Simulation summary

Within PBEsol, a neutral H interstitial in TaNbO5 (space group Cc) (28-atom cell) is found to have a net magnetic moment of the simulation cell (spin only) of 1 Bohr magnetons and a largest atomic spin magnetic moment of 0.261 Bohr magnetons.
Within LDA, the neutral Vac_Bi defect in BiAuCs2 (space group Cmcm) (32-atom supercell, elemental reference states) (remark: doubtful: it includes the strain energy of another functional's geometry) is found to have a formation energy E_f of 2.17 eV.
Within PBEsol, MnCaCsCl6 (100) (space group C2) (6.9 Å thick film) is found to have a magnetic moment per atom of 0.44 μB/atom.
GaFe3Ta2 (10-10) (space group P63/mmc) (12.5 Å thick film) was studied in r2SCAN+rVV10, where its work function φ equals 4.46 eV.